At the GGA-PBE level, GeSi4C5 [P3m1] shows a hole mass (harmonic mean over directions) of 0.559 m_e.